Relaxed structures from a DFT study of Os on Ti's site in SrTiO3 (I4/mcm)

They can include metastable forms, forms that only their symmetry keeps from distorting, and reference structures, such as a clean host or a free molecule. Many lattices were held, and may come from another functional. Learned potentials proposed many of the starting structures, and made any amorphous part.

A supercell with the defect (78 O, 1 Os, 26 Sr and 25 Ti atoms, charge +4), relaxed in r2SCAN:
130
Lattice="11.0356 -5.5178 0 8.2767 8.2767 3.913 -2.7588 2.759 11.7386" pbc="T T T"
Sr 11.116 -2.748 1.879
Sr 2.759 -0.004 1.922
Sr 8.271 0.091 1.878
Sr 5.508 2.779 1.914
O 5.573 -0.046 1.976
O 11.045 -0.015 1.985
O 2.718 2.765 1.95
O 8.199 -2.755 2.055
O 9.648 -3.999 3.861
Os 8.27 -2.755 3.911
O 9.514 -1.376 3.866
O 12.315 -1.444 3.94
O 4.115 -1.341 3.906
Ti 5.43 0.084 3.873
Ti 11.1 0.098 3.905
O 6.949 1.285 3.941
O 1.387 1.352 3.932
O 4.17 1.423 3.873
O 9.677 1.389 3.901
O 15.195 1.42 3.892
Ti 2.712 2.799 3.888
Ti 8.262 2.761 3.889
Ti 13.829 2.803 3.892
O 6.83 4.075 3.922
O 12.366 4.11 3.934
O 4.063 4.191 3.88
O 9.608 4.161 3.895
O 15.145 4.187 3.913
Ti 5.507 5.51 3.888
Ti 11.021 5.514 3.895
O 6.916 6.865 3.937
O 9.659 6.931 3.901
O 6.892 -1.508 3.964
O 12.449 1.345 3.976
Ti 8.27 8.268 3.967
O 8.342 -2.751 5.77
Sr 16.548 2.668 5.807
Sr 8.273 5.487 5.848
Sr 13.704 5.524 5.789
Sr 11.118 -2.767 5.931
Sr 2.752 0.001 5.877
O 5.493 -0.011 5.854
O 10.953 -0.046 5.853
Sr 13.815 -0.016 5.861
Sr 8.271 0.095 5.915
O 2.79 2.757 5.864
Sr 5.513 2.785 5.861
O 8.294 2.769 5.876
Sr 11.008 2.774 5.85
O 13.857 2.817 5.888
O 5.487 5.519 5.864
O 10.999 5.524 5.877
O 8.291 8.301 5.883
O 6.936 -1.353 7.738
O 9.669 -1.415 7.83
Ti 5.515 0.002 7.754
Ti 10.996 -0.047 7.811
O 1.354 1.414 7.81
O 4.123 1.356 7.84
O 6.865 1.423 7.803
O 9.623 1.35 7.848
O 12.367 1.423 7.761
O 15.141 1.381 7.84
Ti 13.722 2.663 7.807
Ti 2.769 2.756 7.806
Ti 8.279 2.762 7.814
O 4.172 4.127 7.844
O 1.412 4.175 7.796
O 6.952 4.214 7.817
O 12.504 4.213 7.809
Ti 5.525 5.514 7.811
Ti 11.072 5.477 7.814
O 6.832 7.003 7.802
Ti 8.353 8.195 7.844
Ti 8.25 -2.773 7.943
O 9.718 4.097 7.86
O 15.301 4.147 7.875
O 9.612 6.862 7.862
Sr 2.739 0.007 9.743
Sr 5.522 2.78 9.75
O 8.198 -2.74 9.782
O 5.585 -0.012 9.779
Sr 8.294 0.019 9.771
O 11.067 -0.009 9.768
Sr 0.015 2.747 9.792
Sr 11.014 2.741 9.787
O 2.742 2.757 9.787
O 8.232 2.751 9.8
O 13.77 2.781 9.757
Sr 2.76 5.489 9.777
O 5.537 5.528 9.781
Sr 8.279 5.492 9.794
O 11.056 5.522 9.792
Sr 13.701 5.508 9.841
Sr 5.511 8.185 9.842
O 8.207 8.328 9.763
Ti 5.535 0.012 11.611
O 9.621 -1.356 11.699
Ti 11.037 -0.011 11.714
O 4.17 1.389 11.736
O 9.671 1.398 11.717
O 12.433 1.367 11.734
Ti 13.781 2.746 11.716
Ti 2.763 2.751 11.707
Ti 8.28 2.764 11.727
O 4.112 4.16 11.729
O 15.155 4.184 11.656
Ti 5.514 5.514 11.719
Ti 11.023 5.521 11.725
O 4.153 6.928 11.718
O 9.661 6.936 11.701
Ti 8.264 8.28 11.738
O 6.854 9.659 11.737
O 6.846 -1.396 11.825
O 6.901 1.346 11.822
O 1.391 1.354 11.754
O 1.36 4.11 11.78
O 6.871 4.122 11.761
O 12.387 4.13 11.759
O 9.623 4.162 11.75
O 6.907 6.889 11.752
O 12.436 6.885 11.772
Sr 11.049 2.771 13.657
O 13.825 2.777 13.68
O 5.483 5.515 13.698
Sr 8.269 5.542 13.668
O 10.996 5.539 13.71
Sr 13.767 5.495 13.68
Sr 5.506 8.249 13.698
O 8.276 8.291 13.689
